Calculated properties

Crystal  Symmetry  Case  experiment  Method  Remark  Result
EuGe2-type strontium digermanide  -  -  -  r2SCAN  -  formation energy per atom -0.56 eV/atom
PdPtTe$_{4}$  P2$_{1}$/c  -  -  SevenNet-l3i5 (machine-learned potential)  without LO-TO splitting  highest optical phonon frequency at Γ 156 cm-1
GeBiScTe4  -  neutral Sc vacancy in a sheet, 28-atom cell  -  WC  doubtful: the cell, or its vacuum, may be too small for this result  valence band maximum below the vacuum level 5.42 eV
bismuth arsenide  R3m  neutral boron interstitial (B$_\text{i}$), 32-site supercell, μ_As at the As-rich limit  -  LDA  doubtful: it includes the strain energy of another functional's geometry  formation energy E$_{f}$ 2.56 eV
CoMnNiPt  Pmm2  (110) facet, t$_{film}$ = 6.4 Å  -  PBEsol  -  E$_{vac}$ − E$_{F}$ 5.03 eV
zinc-blende cadmium selenide  -  -  band gap 1.7 eV (sphalerite, 300 K, direct)  HSE06@PBE  -  computed widest gap in the density of states around E$_{F}$ 1.256 eV; computed occupied-unoccupied gap 1.256 eV
cubic aluminum arsenide  -  (110) facet, t$_{film}$ = 4.0 Å  AlAs (F-43m): electron affinity 3.5 eV (approximate value)  PBE  -  E$_{vac}$ − E$_{CBM}$ 3.70 eV
B2 MgSc  -  (110) facet, t$_{film}$ = 7.6 Å  -  LDA  -  E$_{vac}$ − E$_{F}$ 4.01 eV
Al$_{6}$BGaN$_{8}$  F$\bar{4}$3m  -  -  PBE+D3(BJ)  -  CBM effective mass 0.44 m_e
hcp rhenium  P6$_{3}$/mmc  neutral rhenium self-interstitial (Re$_\text{i}$), supercell size: 36 atoms  -  PBEsol  doubtful: the cell's symmetry or starting geometry may have kept it from a lower structure  greatest distance moved by any host atom 0.451 angstrom
MgZn2S2Se  P3m1  (11-20) surface, 7.9 Å film  -  PBE  -  avg. NN distance r$_{NN}$ 2.351 angstrom; film thickness t from the outermost nuclear positions 6.774 angstrom; minimum distance between any two atoms 2.275 angstrom
CGe$_{3}$  P3m1  (11$\bar{2}$0) facet, t$_{film}$ = 7.2 Å  -  LDA  -  E$_{vac}$ − E$_{CBM}$ 4.38 eV
ScInTa2O8  Cm  -  -  PBE  doubtful  m$_{h}$* (harmonic average over directions) 2.318 m_e
CrO$_{12}$Te$_{2}$W  Pmm2  -  -  PBE  doubtful  Te–neighbour distance averaged over the 5 closest atoms 1.918 angstrom
Ca$_{2}$ClSb  P3m1  -  -  PET-OMAD-S (machine-learned potential)  -  elastic stiffness c44 3.82 GPa; ν (Hill average) 0.371; polycrystalline P-wave velocity 3.709 km s⁻¹; transverse acoustic velocity v$_{T}$ in polycrystalline form 1.679 km s⁻¹; Debye temperature from elastic constants 176.1 K
ordered WGe$_{0.5}$Si$_{1.5}$  -  (010)-oriented slab, approximately 12 Å in thickness, {110}-oriented in the parent tetragonal frame, platinum in place of the outermost germanium  -  r2SCAN+SOC  -  N(E) within ~0.2 eV of E$_{F}$ 0.445 states/eV per atom
tantalum(IV) sulfide  R$\bar{3}$m  free-standing 2D crystal, number of layers: 1  -  PBE+D3(BJ)  -  D(E$_{F}$) 0.478 states/eV per atom
C$_{12}$CdLi  P6/mmm  substitutional mercury impurity at the cadmium site (Hg$_\text{Cd}$), 1 out of 4  -  PBEsol  -  unit-cell edge length a 4.285 angstrom; unit-cell edge length c 10.63 angstrom; mean dopant–neighbour distance over the 12 closest atoms 3.730 angstrom; change in average atomic volume -0.221 %
Al$_{6}$As$_{4}$PSb  Cm  (010) facet, t$_{film}$ = 18.4 Å  -  HSE06@PBE  -  E$_{vac}$ − E$_{CBM}$ 4.09 eV
BiSbSe$_{2}$Te  R3m  -  -  optB88-vdW  doubtful: it includes the strain energy of another functional's geometry  formation energy per atom -0.25 eV/atom
Co$_{7}$Ge$_{6}$Ti$_{4}$  Im$\bar{3}$m  -  -  PBEsol  -  N(E) within ~0.4 eV of E$_{F}$ 0.624 states/eV per atom
TiMoN2  P-6m2  (11-20) surface, 5.2 Å film  -  PBEsol  -  surface energy γ 1.65 J m-2
chromium disilicide  I4/mmm  (110) facet, t$_{film}$ = 6.5 Å  CrSi2 (P6222): work function 3.7 eV  PBE  doubtful  E$_{vac}$ − E$_{F}$ 4.25 eV
GeSe$_{4}$Sn$_{3}$Te$_{4}$  -  free-standing 2D crystal  -  r2SCAN  doubtful: it includes the strain energy of another functional's geometry  formation energy per atom -0.15 eV/atom